DFT results

TM run on Ti2Cu (Fd-3m, No. 227) finished: magnetic moment = 0.3 μB per atom